Computed values

wurtzite aluminum phosphide (P63mc), (10-10) surface, 6.7-Å-thick slab; vdW-DF-cx (remark: doubtful: it includes the strain energy of another functional's geometry); surface energy: 0.98 J/m²
NiCuAl2 (P4/mmm), (110) surface, 6.2 Å film; MACE-MPA-0 (machine-learned potential); surface energy: 1.23 J/m²
Sn3Bi2 (P-3m1), (0001) surface, 21.0 Å film; GGA-PBE; surface energy: 0.21 J/m²
HfBiZn (P4/mmm), (110) surface, 6.8 Å film; GGA-PBE (remark: doubtful: it includes the strain energy of another functional's geometry); surface energy: 0.83 J/m²
δ1-molybdenum mononitride, (11-20) surface, 7.1-Å-thick slab; r²SCAN; surface energy: 2.11 J/m²
RbBiO2 (C2/c), (001) surface, 10.1-Å-thick slab; GGA-PBEsol (remark: doubtful: it includes the strain energy of another functional's geometry); surface energy: 0.37 J/m²
HfNiSi4 (R-3m), (11-20) surface, 5.5-Å-thick slab; PET-OMAD-S (machine-learned potential); surface energy: 1.65 J/m²
TiIn (P4/mmm), (110) surface, 8.4-Å-thick slab; PET-OMAD-S (machine-learned potential); surface energy: 1.33 J/m²
perovskite magnesium metagermanate (Pnma), (001) surface, 9.9-Å-thick slab; GGA-PBEsol; surface energy: 1.39 J/m²
Ta3Ge4Si2 (C222), (001) surface, 20.0-Å-thick slab; LDA (remark: doubtful: it includes the strain energy of another functional's geometry); surface energy: 2.09 J/m²
niobium pentoxide (Pmmn), (010) surface, 19.3-Å-thick slab; r²SCAN; surface energy: 0.79 J/m²
ZnWO4 (P2/c), (001) surface, 5.0 Å film; MACE-MPA-0 (machine-learned potential); surface energy: 0.72 J/m²
PtCu5 (Cmmm), (010) surface, 10.8-Å-thick slab; MEAM (force field); surface energy: 1.27 J/m²
NbZrCN (P4/mmm), (110) surface, 4.5-Å-thick slab; r²SCAN (remark: doubtful: it includes the strain energy of another functional's geometry); surface energy: 1.51 J/m²
Hg2PBr (R3m), (11-20) surface, 8.6-Å-thick slab; GGA-PBEsol; surface energy: 0.10 J/m²
zinc-blende cadmium sulfide, (110) surface, 14.4-Å-thick slab; GGA-PBEsol; surface energy: 0.43 J/m²
GaAl4As5 (I-4), (100) surface, 13.5-Å-thick slab; GGA-PBE (remark: doubtful: it includes the strain energy of another functional's geometry); surface energy: 1.19 J/m²
Mn2Fe3 (Fmmm), (010) surface, 7.8-Å-thick slab; optB88-vdW (remark: doubtful: it includes the strain energy of another functional's geometry); surface energy: 3.05 J/m²
Ta3CN2 (Amm2), (010) surface, 13.8-Å-thick slab; GGA-PBE; surface energy: 3.03 J/m²
CuZnO2 (P3m1), (11-20) surface, 9.6-Å-thick slab; GGA-PBEsol; surface energy: 0.91 J/m²
Sn2GeSi (Cm), (010) surface, 11.0-Å-thick slab; revPBE; surface energy: 0.39 J/m²
α-quartz silica (P3121), (0001) surface, 9.1-Å-thick slab; LDA (remark: doubtful: it includes the strain energy of another functional's geometry); surface energy: 2.51 J/m²; vs experiment: SiO2 (quartz, P3121): mean surface energy 0.78 J/m² (powder)
Sn3CGe2 (P3m1), (11-20) surface, 8.1-Å-thick slab; LDA (remark: doubtful: it includes the strain energy of another functional's geometry); surface energy: 0.74 J/m²
NbCrN (P4/nmm), (100) surface, 7.6 Å film; RPBE (remark: doubtful: it includes the strain energy of another functional's geometry); surface energy: 3.00 J/m²
InGaPAs (Pm), (010) surface, 10.2-Å-thick slab; GGA-PBE (remark: doubtful: it includes the strain energy of another functional's geometry); surface energy: 0.57 J/m²
AlGaAs2 (P4/mmm), (110) surface, 10.7 Å film; PET-OMat-S (machine-learned potential); surface energy: 0.30 J/m²
sodium nitride (P6/mmm), (11-20) surface, 4.4-Å-thick slab; GGA-PBEsol; surface energy: 0.16 J/m²
zinc-blende gallium phosphide, (110) surface, 7.8-Å-thick slab; PET-OMat-S (machine-learned potential); surface energy: 0.74 J/m²; vs experiment: surface energy 1.9 J/m² (zinc-blende, (110) face)
Co2NiSi6 (I4/mmm), (100) surface, 7.5-Å-thick slab; GGA-PBE (remark: doubtful: it includes the strain energy of another functional's geometry); surface energy: 1.55 J/m²
AgInCuSn (Pmn21), (100) surface, 4.1 Å film; r2SCAN+rVV10 (remark: doubtful: it includes the strain energy of another functional's geometry); surface energy: 0.86 J/m²
ZrTi2N3 (P-3m1), (10-10) surface, 5.3 Å film; r²SCAN; surface energy: 2.74 J/m²
FePtNi (Imm2), (100) surface, 6.7 Å film; EAM (force field); surface energy: 2.62 J/m²